Simulation summary

gaseous Ru(chd)(CO)3, name: tricarbonyl(1,3-cyclohexadiene)ruthenium / ωB97M-V//ωB97X-D3(BJ) / Ru 4d share of the extra electron's orbital in the rearranged anion: 39 % / C 2p share of the extra electron's orbital in the rearranged anion: 28 % / C 2s share of the extra electron's orbital in the rearranged anion: 13 % / O 2p share of the extra electron's orbital in the rearranged anion: 9 % / share of the extra electron's orbital in the rearranged anion that lies outside the free atoms' occupied shells: 8 % / root-mean-square radius of the extra electron's orbital in the rearranged anion: 2.0 Å